First-principles data

According to r2SCAN, a Ga atom (bonded to 4 O; 3.56 Å from the defect) at interstitial H (charge -1; as a hydroxyl; nearest metals Zn at 2.5 Å, In at 2.7 Å, In at 2.7 Å, Ga at 2.9 Å and Ga at 3.6 Å) in a-InGaZnO<sub>4</sub> at a low density of 4.75 g/cm³ (remark: such values missed their lab check; a learned potential made the glass; it may ionize in a larger cell; metals trap two of the electrons, and in HSE06 such forms are almost never as stable as charge +1) has a NQCC C_Q for Ga-71 of 25.1 MHz and a η<sub>Q</sub> of 0.55.
According to r2SCAN+rVV10, the reaction O-H* + TiCl4 → O-TiCl3* + HCl at a full inhibitor layer of bis(dimethylamino)dimethylsilane (bound by SiMe2(NMe2)2 + H* → SiC4H12N* + C2H7N; 2.1 per nm²), less one molecule per cell, on amorphous SiO<sub>2</sub> with 4.1×10¹⁴ OH/cm² (1.45 nm² of surface per supercell) (remark: not checked against measurements; a higher saddle may lie on the way; an unconfirmed saddle; one patch of a glass that a learned potential made; the reference layer relaxed to a lower form; the slab has a lower form) has a TS energy relative to separated reactants of -0.03 eV and an activation barrier relative to the adsorbed state of 0.53 eV.